First-principles data

Compound  Symmetry  Case  experimental value  Theory  Remark  Result
ThCr2Si2-type PrCo2Si2  -  -0.8% biaxial strain in the (001) plane  -  CHGNet 0.3.0 (machine-learned potential)  -  energy difference ΔE with respect to the unstrained lattice 0.870 meV per atom; avg. in-plane stress (+ = tension) -1.147 GPa
LaPd2Ge2  I4/mmm, tetragonal  -  -  GGA-PBE  -  density of electronic states g(E) within roughly 0.2 eV on either side of the Fermi level 0.551 states/eV per atom
Sr2CoMoO6  Fm-3m, cubic  -  -  GGA-PBEsol  -  density of electronic states g(E) within roughly 0.2 eV on either side of the Fermi level 0.414 states/eV per atom; highest spin moment of any atom 2.606 Bohr magnetons
Cd7ZnSe8  P3m1  +1.2% shear strain between [11-20] and [0001]  -  Stillinger-Weber (force field)  -  energy difference ΔE with respect to the unstrained lattice 0.328 meV per atom; stress in shear 0.324 GPa
Ge3Si3N8  R3  -0.8% biaxial strain in the (10-10) plane  -  GGA-PBEsol  -  energy difference ΔE with respect to the unstrained lattice 1.916 meV per atom; avg. in-plane stress (+ = tension) -3.622 GPa
SnSe  -  two-dimensional (2D) nanosheet, +1% biaxial strain in its plane  -  GGA-PBE  doubtful  distance from selenium to the furthest atom in its first coordination sphere 3.324 Å
Cs2PbSnI6  P4/mmm, tetragonal  -  -  MACE-MPA-0 (machine-learned potential)  -  E_f -1.1 eV per atom
CaHgOS  P63mc  -  -  SevenNet-0 (machine-learned potential)  -  V/N 21 Å³/atom
HfZrO4  Cmmm, orthorhombic  at 8 GPa  -  GGA-PBEsol  -  distance from oxygen to the furthest atom in its first coordination sphere 2.076 Å; dilatation ΔV/V -3.375 %
Mn3Co3Sn2  P-4m2, tetragonal  -  -  GGA-PBE  -  density of electronic states g(E) within roughly 0.2 eV on either side of the Fermi level 0.963 states/eV per atom; spin polarization P close to the Fermi level -66.89 %; highest spin moment of any atom 3.114 Bohr magnetons
W3ReS4Se4  P3m1, trigonal  at 4 GPa  -  LDA  -  density of electronic states g(E) within roughly 0.4 eV on either side of the Fermi level 0.228 states/eV per atom
PbFe2HfO6  R32, rhombohedral  -  -  r²SCAN  -  volumetric mass density 8.448 g cm⁻³; mean NN distance 2.016 Å; a-axis lattice constant 5.511 Å; c 13.30 Å; avg. NN distance at the Pb site (3 neighbors) 2.383 Å
Li2NbSe2  P-4m2, tetragonal  -  -  LDA  -  density of electronic states g(E) within roughly 0.2 eV on either side of the Fermi level 0.739 states/eV per atom
WSiC2  P3m1, trigonal  P3m1 order with 38% unlike pairs  -  PET-OMat-S (machine-learned potential)  -  isotropic shear modulus μ (Hill approximation) 76.12 GPa; VRH-averaged elastic modulus E 204.4 GPa; highest zone-center phonon frequency of the computed cell 807.3 cm-1; energy per atom referenced to the P63mc atomic arrangement -27.91 meV per atom
Co3PdB2  Fmm2, orthorhombic  +3% uniaxial strain along [001]  -  PET-OMat-S (machine-learned potential)  -  energy difference ΔE with respect to the unstrained lattice 5.780 meV per atom; σ (uniaxial, tension positive) 6.257 GPa
HgGa2S4  Ama2, orthorhombic  +2.4% biaxial strain in the (001) plane, other dimensions held  -  r²SCAN  -  mean NN distance 2.321 Å; shortest S nearest-neighbour distance 2.228 Å; distance from sulfur to the furthest atom in its first coordination sphere 2.588 Å
TiSi4C5  R3m, rhombohedral  -2.4% biaxial strain in the (11-20) plane  -  GGA-PBE  -  c 38.01 Å; volumetric mass density 3.444 g cm⁻³; mean NN distance 1.878 Å; shortest Ti nearest-neighbour distance 1.958 Å; distance from titanium to the furthest atom in its first coordination sphere 2.032 Å; out-of-plane strain ε⊥ for the (11-20) orientation 1.200 %
TiCo6Ge3Si3  P3m1  -  -  CHGNet 0.3.0 (machine-learned potential)  -  V/N 12 Å³/atom
cubic SrTiO3  Pm-3m  -  electron mass 1.3 m_e (density-of-states, degenerate n-type, Schottky barrier tunnelling)  LDA  -  CBM effective mass 0.52 m_0
B2 ZrRu  -  -  formation enthalpy -150 kJ/mol (calorimetry)  PET-OMAD-S (machine-learned potential)  -  E_f -0.6 eV per atom
SiGe  R-3m, rhombohedral  -0.5% biaxial strain in the (11-20) plane  -  GGA-PBEsol  -  energy difference ΔE with respect to the unstrained lattice 0.673 meV per atom; avg. in-plane stress (+ = tension) -0.930 GPa
AgPd2AuGe2  P3m1, trigonal  -  -  MACE-MPA-0 (machine-learned potential)  -  elastic constant C11 109.9 GPa; elastic constant C12 127.3 GPa; elastic constant C13 71.33 GPa; elastic constant C33 72.14 GPa; elastic constant C44 16.52 GPa
SnSi3C2Ge2  Pmm2  +2.4% biaxial strain in the (001) plane  -  r²SCAN  -  V/N 17 Å³/atom
chalcopyrite LiInTe2  -  -  -  GGA-PBEsol  -  V/N 32 Å³/atom
HfTiGe2Si2  F222, orthorhombic  -  -  GGA-PBE  -  density of electronic states g(E) within roughly 0.2 eV on either side of the Fermi level 0.346 states/eV per atom
ScCu3S3  R-3, rhombohedral  -  -  GGA-PBE  doubtful: it includes the strain energy of another functional's geometry  E_f -0.8 eV per atom
AuCuSn2  Imm2  +1.5% biaxial strain in the (100) plane  -  GGA-PBE  -  V/N 22 Å³/atom
AgAs2  Pa-3, cubic  -  -  GGA-PBE  -  V/N 21 Å³/atom
Ge8SSe7  Cm, monoclinic  -0.75% uniaxial strain along [010]  -  GLLB-SC  -  CBM effective mass 0.26 m_0
FePtNi2  P-6m2  -1.2% uniaxial strain along [1-100]  -  MACE-MPA-0 (machine-learned potential)  -  energy difference ΔE with respect to the unstrained lattice 1.010 meV per atom; σ (uniaxial, tension positive) -2.180 GPa
Co5PdNi4  P3m1  -2.25% biaxial strain in the (0001) plane  -  GGA-PBEsol  doubtful  energy difference ΔE with respect to the unstrained lattice 17.29 meV per atom
HfZrN2  P4/mmm  -2% biaxial strain in the (001) plane  -  GGA-PBEsol  -  a-axis lattice constant 3.135 Å; c 4.559 Å; volumetric mass density 11.04 g cm⁻³; mean NN distance 2.217 Å; shortest Hf nearest-neighbour distance 2.217 Å; distance from hafnium to the furthest atom in its first coordination sphere 2.279 Å